Crystal  Space group  System  Functional  Remark  Formation energy [eV]
HPbOI  C2/m  neutral iodine monovacancy, supercell size: 32 atoms, reference: pure elements  mBEEF  doubtful: it includes the strain energy of another functional's geometry  2.60
Zr2TiGe2  P4/mbm  neutral zirconium monovacancy, supercell size: 30 atoms, reference: pure elements  WC  doubtful: it includes the strain energy of another functional's geometry  3.68
CuInGa4Se8  P-42m  neutral hydrogen interstitial, supercell size: 28 atoms, reference: pure elements  r²SCAN+D4  -  1.59
FrBrCl3  P1  neutral chlorine monovacancy (site 1 of 6), supercell size: 30 atoms, reference: pure elements  HSE06  doubtful: it includes the strain energy of another functional's geometry  0.94
Sc3Ru2Au  P4/mmm  neutral Au-on-Ru antisite, 24-atom cell, from the pure elements  MS-PBEl  doubtful: it includes the strain energy of another functional's geometry  -0.54
Hf2Ta2S5Se3  P3m1  neutral selenium-on-sulfur antisite (site 5 of 5), supercell size: 36 atoms, reference: pure elements  PET-OMat-S (machine-learned potential)  doubtful: it includes the strain energy of another functional's geometry  0.33
TaNb7N4  P3m1  neutral nitrogen monovacancy (site 1 of 4), supercell size: 48 atoms, reference: pure elements  SevenNet-0 (machine-learned potential)  -  2.36
In3AlP2Sb2  Fmm2  neutral antimony interstitial, supercell size: 32 atoms, reference: pure elements  optB88-vdW  doubtful: it includes the strain energy of another functional's geometry  3.27
YScAuAg  F-43m  neutral scandium monovacancy, supercell size: 32 atoms, reference: pure elements  HSE06  doubtful: it includes the strain energy of another functional's geometry  1.65
CsLi2YBr6  P1  neutral bromine monovacancy (site 4 of 6), supercell size: 30 atoms, reference: pure elements  r²SCAN  -  4.33
Ti2Ta3Ge3  P63/mcm  neutral titanium-on-tantalum antisite, supercell size: 32 atoms, reference: pure elements  LAK  doubtful: it includes the strain energy of another functional's geometry  -0.76
scandium tantalate (ScTaO4)  P2/m  neutral tantalum-on-scandium antisite, supercell size: 24 atoms, reference: pure elements  r²SCAN+D3(BJ)  -  4.62
La2Ir4AlSn3  P-4m2  neutral aluminum-on-iridium antisite (site 3 of 3), supercell size: 30 atoms, reference: pure elements  PET-MAD-S 1.6 (machine-learned potential)  -  0.89
InAl3As2Sb2  P-4m2  neutral Al vacancy (next to 2 As and 2 Sb), 32-atom cell, from the pure elements  PBEsol  -  2.80
Pt3Cu8  C2/m  neutral carbon interstitial, Pt-rich case, periodic cell with 33 atoms  PBEsol  -  2.40
Cs5CuBi2  R-3m  neutral bismuth monovacancy, supercell size: 32 atoms, reference: pure elements  r²SCAN  -  3.45